CuMn$_{2}$InSe$_{4}$ (space group I-42m) | r2SCAN+rVV10 | separation of the two highest valence bands in the VBM spin channel 0.00 eV